When ZrW₂Mo intermetallic [P2/m] is calculated with GGA-PBE, the density of states within about 0.2 eV of the Fermi level is 0.789 states/eV per atom and the mean Fermi velocity is 4.909 10⁵ m/s.